{"formula": "La9 Sc1 Sn2", "sg": "P4/mmm, tetragonal", "case": "Ga_{Sn} defect, 1/4 substitution", "xc": "r2SCAN", "density of states within about 0.4 eV of the Fermi level [states/eV per atom]": 1.264}